DFT results

[r2SCAN+rVV10] gaseous carbon tetrafluoride (CF4), F atom (bonded to C; one of 4 alike), single molecule in vacuum: F–C bond length = 1.32 angstrom
[RPBE at r2SCAN's lattice] 4H-silicon carbide (P63mc), complex formed by B replacing Si and an interstitial F atom, 4H structure, net charge 0, Cs-symmetric geometry (remark: the structure may be metastable in r2SCAN): F–C bond length at the defect = 1.495 angstrom, B–F bond length at the defect = 1.540 angstrom
[r2SCAN+rVV10] monoclinic HfO2(-111) hydroxylated to 2.3 bridged and 2.3 terminal OH groups/nm², F atom (in C2F3O2; bonded to C; one of 3 alike) of the adsorbed product of the step OH* + CF3COOH → O2CCF3* + H2O, areal coverage of 0.76 per square nanometer (remark: the product may have lower forms): F–C bond length = 1.33 angstrom, height h above the top non-H atom of the adsorbate-free slab = 2.9 angstrom
[r2SCAN+rVV10] amorphous Al2O3 surface at a coverage of 7.2 OH per nm², F atom (in CHF2; bonded to C; one of 2 alike) of reacted CF2 (turned into CH2F2O (with H2O from the slab, with no bond to the surface)), areal coverage of 0.90 per square nanometer (remark: one small patch, and a learned potential made the glass; the surface is metastable, as it has a lower form; other products may be lower): F–C bond length = 1.37 angstrom, height h above the top non-H atom of the adsorbate-free slab = 0.4 angstrom
[r2SCAN+rVV10] (OH + H)/Si(100)-(2×1) (one pair per dimer, all OH on one side of the row), F atom (in C2HF3O2; bonded to C; one of 3 alike) of reacted CF3COOH (inserted into a surface Si-Si bond), areal coverage of 0.85 per square nanometer (remark: other products may be lower): F–C bond length = 1.35 angstrom, height h above the top non-H atom of the adsorbate-free slab = 2.2 angstrom
[r2SCAN+rVV10] bare NiSi(010), in the setting Pnma, whose b is the shortest axis, F atom (bonded to C; one of 6 alike) of intact adsorbed hexafluorobutadiene, coverage 0.89 per nm² (remark: the thin slab distorts; the surface is metastable, as it has a lower form; at best metastable, as a reacted form is lower): F–C bond length = 1.38 angstrom, height h above the top non-H atom of the adsorbate-free slab = 2.0 angstrom
[r2SCAN+rVV10] dehydrated amorphous SiO2 with strained, exposed Si sites and 1.4 free OH/nm², F atom (in C2F3O2; bonded to C; one of 3 alike) of reacted CF3COOH (split into C2F3O2 (on Si) and H (on O)), areal coverage of 0.69 per square nanometer (remark: one small patch, and a learned potential made the glass; the surface is metastable, as it has a lower form; other products may be lower): F–C bond length = 1.34 angstrom, height h above the top non-H atom of the adsorbate-free slab = 3.2 angstrom